When a Ga atom (bonded to 4 O at 1.84 to 1.90 Å) (the higher in coupling of 2 such) in amorphous Ga₂O₃ (defect-free, quenched sample 7) is calculated with HSE06 on r2SCAN geometries (remark: such values missed their lab check; a learned potential made the glass), the NQCC C_Q for Ga-71 is 13.9 MHz.